Calculated properties

According to harmonic transition-state theory on r2SCAN+rVV10//rev-vdW-DF2, the reaction cyclo[CH(SiCl2)CHCHCHCH]* → (Cp)* + SiCl2* on Si-terminated ZrSi2(021) (axes c < a < b) (remark: the same calculation in rev-vdW-DF2 missed its lab check on barriers) has a log10 of the forward rate coefficient in s⁻¹ at 200 °C of 5.4, a log10 of the forward rate coefficient in s⁻¹ at 300 °C of 6.8, a log10 of the forward rate coefficient in s⁻¹ at 400 °C of 7.7 and a log10 of the reverse rate constant in s⁻¹ at 300 °C, per site at unit coverages of 2.8.
According to harmonic transition-state theory on RPBE//rev-vdW-DF2, the decomposition of adsorbed cyclo[CH2CHCHCHCH2CHCHCH] to adsorbed cyclo[CH2CHCHCHCHCHCHCH] and adsorbed H on Si-terminated PtSi(011) (cell axes b < a < c) has a log10 of the forward rate coefficient in s⁻¹ at 200 °C of 6.3, a log10 of the forward rate coefficient in s⁻¹ at 300 °C of 7.4, a log10 of the forward rate coefficient in s⁻¹ at 400 °C of 8.2 and a log10 of the reverse rate constant in s⁻¹ at 300 °C, per site at unit coverages of 8.3.
According to harmonic transition-state theory on rev-vdW-DF2, RhCl(PF3)(a) → Rh(PF3)(a) + Cl(a) on the Rh(211) facet (remark: this method missed its lab check on barriers) has a log10 of the forward rate coefficient in s⁻¹ at 200 °C of 12.4, a log10 of the forward rate coefficient in s⁻¹ at 300 °C of 12.4, a log10 of the forward rate coefficient in s⁻¹ at 400 °C of 12.4 and a log10 of the reverse rate constant in s⁻¹ at 300 °C, per site at unit coverages of 10.8.
At the harmonic transition-state theory on r2SCAN+rVV10//rev-vdW-DF2 level, MoO2(NH2)Br2*-to-MoO2(HBr)(NH)Br* conversion on Mo/N-terminated beta-Mo2N(001) (remark: the same calculation in rev-vdW-DF2 missed its lab check on barriers) shows a log10 of the forward rate coefficient in s⁻¹ at 200 °C of -2.7, a log10 of the forward rate coefficient in s⁻¹ at 300 °C of 0.1, a log10 of the forward rate coefficient in s⁻¹ at 400 °C of 2.1 and a common logarithm of the rate constant of the back reaction in s⁻¹ at 300 °C of 12.8.